Simulation summary

V3N in P6322 / RPA@r²SCAN / formation energy per atom: -0.7 eV atom⁻¹
In2AlP2As in I-4m2 / PET-OMAD-S (machine-learned potential) / isotropic shear modulus μ (Hill approximation): 30.66 GPa / Young's modulus (Voigt–Reuss–Hill average): 79.68 GPa / elastic constant C11: 115.3 GPa / elastic constant C12: 31.72 GPa / elastic constant C13: 52.54 GPa / elastic constant C33: 92.04 GPa
CaMgAu2 in P4/mmm, +1.2% shear, axes [100] and [001] / WC / DOS within ~0.2 eV of EF: 0.404 states/eV per atom / average band velocity magnitude at EF: 8.205 10⁵ m/s
CaPtGeSi2 in Fmm2 / HSE06 / DOS within ~0.4 eV of EF: 0.241 states/eV per atom
Ag2InGaSe2Te2 in C2 / HSE06 / calculated smallest direct gap: 1.138 eV
BeHgGeS4 in I-4, using the BeHgGeSe4 cell parameters / LDA / calculated bandgap: 0.9 eV
InGa2AlSbAs3 in Amm2 / r²SCAN / density: 5.063 g/cm3 / average nearest-neighbour interatomic distance: 2.529 Å / unit-cell parameter a: 4.160 Å / unit-cell parameter b: 8.366 Å / c-axis lattice parameter: 11.83 Å / mean Sb–neighbor distance (4 nearest neighbors): 2.647 Å
Cs2NaFeCl6 double perovskite, +1.5% shear, axes [001] and [110] / MACE-MPA-0 (machine-learned potential) / energy relative to the unstrained structure: 0.175 meV per atom / shear stress component: 0.132 GPa
Ba4SrO5 in I4/m, +1.12% shear strain between [110] and [001] / MN15 / calculated smallest direct gap: 4.965 eV
AlSF in P3m1 / AFQMC / cohesive energy Ec: 4.718 eV atom⁻¹
CsPH2 in Imm2 / r²SCAN / lowest q = 0 optical phonon frequency ν_opt (minus sign if imaginary): 80.33 1/cm
RbLi2InBr5Cl in P1 / PBEsol / mean electronic dielectric constant ε∞: 3.038 / directionally averaged long-wavelength refractive index: 1.743